Computed values

DFT (r2SCAN) gives Ag6Au2Te3Se [R3] a formation energy of -0.09 eV per atom.
r2SCAN+D3(BJ)-ATM predicts that BaCaS2 [P63/mmc] has a formation energy of -2.47 eV per atom.